[r2SCAN + spin-orbit coupling] SnMnF6 (R-3): MCA constant = 0.013 MJ/m³, magnetocrystalline anisotropy energy = 0.0095 meV per magnetic atom